Computed values

With r2SCAN+rVV10, we obtain for B₇₈N₂₂ glass (2.094 g/cc) (remark: a learned potential made the glass; the alloy has partly unmixed; this method failed its lab check; its conductivities tend to be low) a thermal conductivity at 100 K from Allen-Feldman theory of 0.404 W/mK, a thermal conductivity at 150 K from Allen-Feldman theory of 0.698 W/mK, a thermal conductivity at 200 K from Allen-Feldman theory of 0.969 W/mK, a thermal conductivity at 250 K from Allen-Feldman theory of 1.20 W/mK, a thermal conductivity at 400 K from Allen-Feldman theory of 1.64 W/mK and a thermal conductivity at 500 K from Allen-Feldman theory of 1.80 W/mK.

With HSE, we obtain for a native O interstitial (Oᵢ) in O₆₀Sn₂₀Zn₂₀ glass (site-averaged) (remark: this method failed its lab check; a learned potential made the glass) a defect U_eff, charge state 0 of 1.31 eV and a defect U_eff, charge state -1 of -0.93 eV.